{"formula": "AcAgCl4", "sg": "No. 12", "xc": "r2SCAN + SOC", "SOC-induced valence-band spin splitting [meV]": 0.00, "VB spin-splitting coefficient α [eV Å]": 0.00, "conduction-band spin splitting [meV]": 0.00, "spin-splitting strength α in the conduction band [eV Å]": 0.00}
{"formula": "Y2Rh2Cu", "sg": "No. 71", "xc": "r2SCAN", "elastic constant C44 [GPa]": 20.4, "elastic constant C55 [GPa]": 31.1, "elastic constant C66 [GPa]": 44.9}
{"formula": "CsBaNpO4", "sg": "I4mm", "xc": "r2SCAN", "cell volume per atom [Å³/atom]": 19.6}
{"formula": "Zn2Sn2SbAs3", "sg": "No. 5", "xc": "r2SCAN+rVV10", "⟨q_Bader⟩(Zn) [e]": 0.52, "⟨q_Bader⟩(Sn) [e]": 0.70, "⟨q_Bader⟩(Sb) [e]": -0.36, "⟨q_Bader⟩(As) [e]": -0.69}
{"formula": "CsRb3Np2Te6", "sg": "No. 12", "xc": "r2SCAN+rVV10", "density of states at the Fermi level [per eV per atom]": 0.19}
{"formula": "La3AuSi3", "sg": "No. 44", "xc": "r2SCAN", "⟨q_Bader⟩(La) [e]": 1.38, "⟨q_Bader⟩(Au) [e]": -1.43, "⟨q_Bader⟩(Si) [e]": -0.90}
{"formula": "CaY2Cu6", "sg": "No. 191", "xc": "r2SCAN", "CIELAB lightness L*": 83, "CIELAB a*": 7, "colour coordinate b*": 14, "chroma (C*ab)": 15}
{"formula": "cadmium hydroxide fluoride", "sg": "No. 19", "xc": "HSE06", "theoretical Eg (direct) [eV]": 3.87, "theoretical energy gap including spin-orbit interaction [eV]": 3.78}
{"formula": "sodium gadolinium double tungstate", "sg": "No. 82", "case": "155Gd Mössbauer spectrum", "xc": "r2SCAN", "isomer shift δ at the Gd site referred to a source embedded in SmPd3 [mm/s]": 0.59, "Gd quadrupole interaction eQV_zz [mm/s]": -3.45, "Gd-site Vzz [×10²¹ V/m²]": -7.84, "ηQ(Gd)": 0.00}
{"formula": "CeRhTe", "sg": "F-43m", "xc": "r2SCAN", "Ce 5d orbital occupancy per atom": 2.3, "occupied Ce 5d band centre relative to the VBM [eV]": -3.02, "Ce 4f orbital occupancy per atom": 1.2, "occupied Ce 4f band centre relative to the VBM [eV]": -0.54, "Rh 4d orbital occupancy per atom": 8.4, "occupied Rh 4d band centre relative to the VBM [eV]": -2.46}
{"formula": "BaMnSe2", "sg": "No. 14", "xc": "r2SCAN+rVV10", "shortest Mn–Se bond length [Å]": 2.49, "shortest Ba–Se bond length [Å]": 3.20}
{"formula": "KMnSb", "sg": "No. 129", "xc": "r2SCAN+rVV10 shifted to the HSE06 gap", "theoretical blueshift of the absorption onset from the bandgap [eV]": 0.07, "threshold energy for direct absorption of 10 per micrometer [eV]": 2.31, "direct-transition absorption coefficient α(589 nm) [per μm]": 2.9, "limiting efficiency of a 0.5-micrometre-thick solar cell based on the direct absorption spectrum [%]": 24.6}
{"formula": "Sc2Ir2Ga3Ge", "sg": "No. 8", "xc": "r2SCAN", "cell volume per atom [Å³/atom]": 16.7}
{"formula": "Hf2Rh5AlB2", "sg": "No. 127", "xc": "r2SCAN", "cell volume per atom [Å³/atom]": 13.3}
{"formula": "Rb8Au2O3", "sg": "C2/m", "xc": "r2SCAN+rVV10", "shortest Rb–O bond length [Å]": 2.67, "shortest Rb–Au bond length [Å]": 3.39}
{"formula": "MgNi3B", "sg": "No. 221", "xc": "r2SCAN", "ε1 at 633 nm": -8.1, "Im(ε) at 633 nm": 16}